First-principles data

Crystal & Symmetry & Case & experiment & Theory & Result \\
\hline
Ca₅Bi₂O₂ & P4/mmm, #123 & biaxially strained by +2.4% in the (001) plane & - & DFT (r2SCAN) & strong-absorption onset (α = 10 μm⁻¹) 1.902 eV; reflectance at 589 nm 30.11 %; real refractive index (589 nm) 3.285; imaginary part of the refractive index at 589 nm 0.663; real refractive index (193 nm) 1.203; imaginary part of the refractive index at 193 nm 1.747 \\
In₃GaAs₃P & Cm, #8 & - & - & hybrid DFT (HSE06) & strong-absorption onset (α = 10 μm⁻¹) 2.233 eV; reflectance at 589 nm 33.62 %; real refractive index (589 nm) 3.716; imaginary part of the refractive index at 589 nm 0.390; real refractive index (193 nm) 1.684; imaginary part of the refractive index at 193 nm 2.738 \\
scrutinyite-type tin dioxide & - & - & SnO2 (P42/mnm): refractive index 2 (at 589 nm) & HSEsol & strong-absorption onset (α = 10 μm⁻¹) 4.941 eV; reflectance at 589 nm 10.40 %; real refractive index (589 nm) 1.952; imaginary part of the refractive index at 589 nm 0.000; real refractive index (193 nm) 2.169; imaginary part of the refractive index at 193 nm 0.362 \\
hafnium triselenide & P2₁/m, #11 & - & - & r2SCAN+D3(BJ) & strong-absorption onset (α = 10 μm⁻¹) 1.805 eV; reflectance at 589 nm 33.71 %; real refractive index (589 nm) 3.555; imaginary part of the refractive index at 589 nm 0.838; real refractive index (193 nm) 1.856; imaginary part of the refractive index at 193 nm 2.066 \\
high-pressure clinoenstatite (MgSiO3) & C2/c & -1% biaxial strain in the (100) plane & unstrained MgSiO3 (phase not stated): refractive index 1.65 (at 589 nm) & DD-RSH-CAM & strong-absorption onset (α = 10 μm⁻¹) 10.42 eV; reflectance at 589 nm 4.599 %; real refractive index (589 nm) 1.546; imaginary part of the refractive index at 589 nm 0.000; real refractive index (193 nm) 1.619; imaginary part of the refractive index at 193 nm 0.000 \\
SrBi₂O₆ & P-31m, #162 & +1% strain applied along the [11-20] axis & - & GW (G₀W₀@r2SCAN) & strong-absorption onset (α = 10 μm⁻¹) 3.672 eV; reflectance at 589 nm 11.90 %; real refractive index (589 nm) 2.053; imaginary part of the refractive index at 589 nm 0.000; real refractive index (193 nm) 2.077; imaginary part of the refractive index at 193 nm 0.552 \\
double perovskite strontium aluminum tantalate & - & -1% strain applied along the [110] axis & - & TPSSh & strong-absorption onset (α = 10 μm⁻¹) 5.312 eV; reflectance at 589 nm 11.92 %; real refractive index (589 nm) 2.054; imaginary part of the refractive index at 589 nm 0.000; real refractive index (193 nm) 1.893; imaginary part of the refractive index at 193 nm 1.417 \\
K₂LaYO₄ & P2/m, #10 & - & - & DFT (PBEsol) & strong-absorption onset (α = 10 μm⁻¹) 4.326 eV; reflectance at 589 nm 11.76 %; real refractive index (589 nm) 2.044; imaginary part of the refractive index at 589 nm 0.000; real refractive index (193 nm) 2.211; imaginary part of the refractive index at 193 nm 1.002 \\
xenon & Im-3m, #229 & - & Xe (solid, Fm-3m): refractive index 1.485 (at 589 nm, 80 K) & HISS & strong-absorption onset (α = 10 μm⁻¹) 8.451 eV; reflectance at 589 nm 4.046 %; real refractive index (589 nm) 1.504; imaginary part of the refractive index at 589 nm 0.000; real refractive index (193 nm) 1.670; imaginary part of the refractive index at 193 nm 0.000 \\
Li₂CuPS₄ & I-42m, #121 & - & - & hybrid DFT (HSE06) & strong-absorption onset (α = 10 μm⁻¹) 3.296 eV; reflectance at 589 nm 18.96 %; real refractive index (589 nm) 2.542; imaginary part of the refractive index at 589 nm 0.000; real refractive index (193 nm) 2.630; imaginary part of the refractive index at 193 nm 1.324 \\
PSeCl & P2₁/m, #11 & using the AsSeCl cell parameters & - & vdW-DF2 & strong-absorption onset (α = 10 μm⁻¹) 1.874 eV; reflectance at 589 nm 41.70 %; real refractive index (589 nm) 4.394; imaginary part of the refractive index at 589 nm 1.028; real refractive index (193 nm) 0.606; imaginary part of the refractive index at 193 nm 1.765 \\
Pb₂SeS₃ & Pmc2₁, #26 & - & - & LAK & strong-absorption onset (α = 10 μm⁻¹) 1.904 eV; reflectance at 589 nm 33.28 %; real refractive index (589 nm) 3.602; imaginary part of the refractive index at 589 nm 0.645; real refractive index (193 nm) 1.439; imaginary part of the refractive index at 193 nm 1.965 \\
ScInSe₂O₈ & P-3m1, #164 & - & - & DFT (r2SCAN) & strong-absorption onset (α = 10 μm⁻¹) 4.247 eV; reflectance at 589 nm 9.598 %; real refractive index (589 nm) 1.898; imaginary part of the refractive index at 589 nm 0.000; real refractive index (193 nm) 1.702; imaginary part of the refractive index at 193 nm 1.492 \\
W₃MoO₁₂ & I4mm, #107 & - & - & hybrid DFT (HSE06) & strong-absorption onset (α = 10 μm⁻¹) 2.619 eV; reflectance at 589 nm 20.70 %; real refractive index (589 nm) 2.669; real refractive index (193 nm) 1.513; imaginary part of the refractive index at 193 nm 1.809 \\
Cd₃Zn₂S₅ & I-4m2, #119 & - & - & hybrid DFT (HSE06) & strong-absorption onset (α = 10 μm⁻¹) 3.756 eV; reflectance at 589 nm 17.14 %; real refractive index (589 nm) 2.413; imaginary part of the refractive index at 589 nm 0.000; real refractive index (193 nm) 3.060; imaginary part of the refractive index at 193 nm 1.123 \\
LaBi₂O₄Cl & P4/mmm, #123 & biaxially strained by -0.5% in the (001) plane & - & DFT (PBEsol) & strong-absorption onset (α = 10 μm⁻¹) 3.466 eV; reflectance at 589 nm 20.68 %; real refractive index (589 nm) 2.665; imaginary part of the refractive index at 589 nm 0.081; real refractive index (193 nm) 1.827; imaginary part of the refractive index at 193 nm 2.026 \\
WSI4 & P-1 & - & - & HSE06+D3(BJ) & strong-absorption onset (α = 10 μm⁻¹) 1.388 eV; reflectance at 589 nm 27.87 %; real refractive index (589 nm) 2.732; imaginary part of the refractive index at 589 nm 1.106; real refractive index (193 nm) 1.770; imaginary part of the refractive index at 193 nm 1.296 \\
NaCdF3 & R3c & +2% uniaxial strain along [11-20], other dimensions held & - & hybrid DFT (HSE06) & strong-absorption onset (α = 10 μm⁻¹) 6.876 eV; reflectance at 589 nm 2.470 %; real refractive index (589 nm) 1.373; imaginary part of the refractive index at 589 nm 0.000; real refractive index (193 nm) 1.585; imaginary part of the refractive index at 193 nm 0.042 \\
strontium stannate & Imma, #74 & +2% (100) biaxial strain, out-of-plane dimension fixed & - & DFT (r2SCAN) & strong-absorption onset (α = 10 μm⁻¹) 3.562 eV; reflectance at 589 nm 12.52 %; real refractive index (589 nm) 2.095; imaginary part of the refractive index at 589 nm 0.000; real refractive index (193 nm) 2.326; imaginary part of the refractive index at 193 nm 0.447 \\
wurtzite-derived zinc silicon nitride & - & [100], [010] shear strain component = +3.6% & ZnSiN2 (Pna21): refractive index 2.179 (film, at 676.4 nm, in the basal plane, TE min guided mode, assumed to be n_x) & DFT (PBEsol) & strong-absorption onset (α = 10 μm⁻¹) 4.774 eV; reflectance at 589 nm 16.50 %; real refractive index (589 nm) 2.368; imaginary part of the refractive index at 589 nm 0.000; real refractive index (193 nm) 2.869; imaginary part of the refractive index at 193 nm 1.309 \\
hexagonal strontium nickelate & P6₃/mmc, #194 & external pressure of 9 GPa & - & revM06 & strong-absorption onset (α = 10 μm⁻¹) 5.468 eV; reflectance at 589 nm 14.68 %; real refractive index (589 nm) 2.242; imaginary part of the refractive index at 589 nm 0.000; real refractive index (193 nm) 2.291; imaginary part of the refractive index at 193 nm 1.653 \\
hexagonal tungsten disilicide & - & - & WSi2 (C11b, I4/mmm): refractive index 1.159 (single crystal, at 193.7 nm, in the basal plane, reflectivity and ellipsometry) & hybrid DFT (HSE06) & strong-absorption onset (α = 10 μm⁻¹) 1.501 eV; reflectance at 589 nm 52.37 %; real refractive index (589 nm) 5.852; imaginary part of the refractive index at 589 nm 1.481; real refractive index (193 nm) 2.778; imaginary part of the refractive index at 193 nm 3.790 \\
InWN₃ & Pmc2₁, #26 & biaxially strained by +3% in the (001) plane & - & r2SCANh & strong-absorption onset (α = 10 μm⁻¹) 2.513 eV; reflectance at 589 nm 35.61 %; real refractive index (589 nm) 3.958; imaginary part of the refractive index at 589 nm 0.073; real refractive index (193 nm) 1.984; imaginary part of the refractive index at 193 nm 1.867 \\
Be₆CdHgSe₈ & F-43m, #216 & using the Be₆CdHgS₈ cell parameters & - & TPSSh & strong-absorption onset (α = 10 μm⁻¹) 3.823 eV; reflectance at 589 nm 20.40 %; real refractive index (589 nm) 2.647; imaginary part of the refractive index at 589 nm 0.000; real refractive index (193 nm) 3.671; imaginary part of the refractive index at 193 nm 1.484 \\
MgLa2ZrO6 & R-3 & +1.5% biaxial strain in the (0001) plane, other dimensions held & - & M06-HF & strong-absorption onset (α = 10 μm⁻¹) 13.30 eV; reflectance at 589 nm 6.576 %; real refractive index (589 nm) 1.690; imaginary part of the refractive index at 589 nm 0.000; real refractive index (193 nm) 1.760; imaginary part of the refractive index at 193 nm 0.000 \\
CdZnTe₂ & P-4m2, #115 & - & - & HSEsol & strong-absorption onset (α = 10 μm⁻¹) 2.794 eV; reflectance at 589 nm 25.30 %; real refractive index (589 nm) 3.015; imaginary part of the refractive index at 589 nm 0.153; real refractive index (193 nm) 1.982; imaginary part of the refractive index at 193 nm 2.379 \\
PbTiGeO₅ & C2/c, #15 & external pressure of 8 GPa & - & hybrid DFT (HSE06) & strong-absorption onset (α = 10 μm⁻¹) 3.753 eV; reflectance at 589 nm 15.66 %; real refractive index (589 nm) 2.310; imaginary part of the refractive index at 589 nm 0.000; real refractive index (193 nm) 2.290; imaginary part of the refractive index at 193 nm 0.918 \\
BeHg2Te3 & Cmc21 & - & - & TASK & strong-absorption onset (α = 10 μm⁻¹) 2.205 eV; reflectance at 589 nm 32.48 %; real refractive index (589 nm) 3.612; imaginary part of the refractive index at 589 nm 0.356; real refractive index (193 nm) 2.496; imaginary part of the refractive index at 193 nm 1.829 \\
Cu₄InGaAl₂S₈ & Amm2, #38 & - & - & M06-HF & strong-absorption onset (α = 10 μm⁻¹) 8.140 eV; reflectance at 589 nm 10.33 %; real refractive index (589 nm) 1.947; imaginary part of the refractive index at 589 nm 0.000; real refractive index (193 nm) 2.161; imaginary part of the refractive index at 193 nm 0.000 \\
Li2SrGeSe4 & I-42m & at 1 GPa & - & hybrid DFT (HSE06) & strong-absorption onset (α = 10 μm⁻¹) 3.869 eV; reflectance at 589 nm 17.43 %; real refractive index (589 nm) 2.433; imaginary part of the refractive index at 589 nm 0.000; real refractive index (193 nm) 2.666; imaginary part of the refractive index at 193 nm 1.794 \\
lithium metavanadate & R-3, #148 & - & - & DFT (PBEsol) & strong-absorption onset (α = 10 μm⁻¹) 2.824 eV; reflectance at 589 nm 24.77 %; real refractive index (589 nm) 2.982; imaginary part of the refractive index at 589 nm 0.000; real refractive index (193 nm) 2.713; imaginary part of the refractive index at 193 nm 2.018 \\
CsRbK₂Sr₄Bi₄ & I4mm, #107 & biaxially strained by +1.6% in the (001) plane & - & DD-PBE0 & strong-absorption onset (α = 10 μm⁻¹) 2.125 eV; reflectance at 589 nm 28.63 %; real refractive index (589 nm) 3.234; imaginary part of the refractive index at 589 nm 0.445; real refractive index (193 nm) 1.032; imaginary part of the refractive index at 193 nm 1.157 \\